Compound  Symmetry  Case  Method  Result
CaMn4S8  R-3m  -  hybrid DFT (HSE06)  calculated VBM–CBM gap 0.0 eV
C26H24CuN6O6  P-1  -  r2SCAN+rVV10  principal component of the electric field gradient at the copper site -7.82 ×10²¹ V/m²; η of the EFG at Cu 0.23; Cu quadrupolar coupling magnitude 41.6 MHz; highest-frequency Cu NQR line 21.0 MHz
TaNi14Al  P4/mmm  -  DFT (r2SCAN)  Ta local moment -0.10 μB
VSnSbO6  P-31c  Mössbauer signal from 121Sb nuclei  DFT (r2SCAN)  isomer shift at Sb nuclei (InSb standard) 7.88 mm/s; Mössbauer quadrupole coupling of antimony -1.42 mm/s; principal component of the electric field gradient at the antimony site 3.24 ×10²¹ V/m²; η of the EFG at Sb 0.01
Zr4Hf2C3S3  C2/c  -  DFT (r2SCAN)  calculated VBM–CBM gap 0.0 eV
Zn3PdHf2  P6/mmm  -  DFT (r2SCAN)  spectral width of the indefinite-permittivity range 0.00 eV; average interband ε₂ between 800 and 2500 nm 34
InAg2EuS4  I-42m  -  DFT (r2SCAN)  Ag 4d projected DOS at the Fermi level (states/eV per Ag atom) 0.23; Eu 5d projected DOS at the Fermi level (states/eV per Eu atom) 0.077; Eu 4f projected DOS at the Fermi level (states/eV per Eu atom) 4.24; In 5s projected DOS at the Fermi level (states/eV per In atom) 0.012; In 5p projected DOS at the Fermi level (states/eV per In atom) 0.028; S 3p projected DOS at the Fermi level (states/eV per S atom) 0.31
TaSrO3  Pnma  -  DFT (r2SCAN)  shear elastic modulus 74.9 GPa; E-modulus 198 GPa; Poisson's ratio (μ) 0.32; density ρ 8.06 g/cm3; B 182 GPa; A^U 0.36
Bi3Zr5P  P63/mcm  -  DFT (r2SCAN)  nearest-neighbour bond length d(Zr–P) 2.61 Å; nearest-neighbour bond length d(Zr–Bi) 3.02 Å
Ag2Rb3Br7  I4/mmm  -  r2SCAN+rVV10  density of states at the Fermi energy 0.18 per eV per atom
Sn6PTe3Se2  C2/m  -  r2SCAN+rVV10  interband contribution to ε2 at 3 eV 18; interband contribution to ε2 at 5 eV 3.7
LiSnN3H6  P21/c  -  r2SCAN+rVV10  V/N 11 Å^3/atom
Sc6Se5  C2/m  -  DFT (r2SCAN)  mean Sc Bader volume 14.4 Å³; mean Se Bader volume 29.5 Å³
HfZr3Co8  R3m  -  DFT (r2SCAN)  Hf 5d projected DOS at the Fermi level (states/eV per Hf atom) 0.52; Zr 4d projected DOS at the Fermi level (states/eV per Zr atom) 0.62; Co 3d projected DOS at the Fermi level (states/eV per Co atom) 0.39
Al2PtNi2CoMn2  P-4m2  -  DFT (r2SCAN)  average interband ε₂ between 800 and 2500 nm 14
La2GdSbO7  Imma  -  hybrid DFT (HSE06)  calculated minimum direct energy gap 4.54 eV; calculated electronic band gap Eg with SOC included 4.36 eV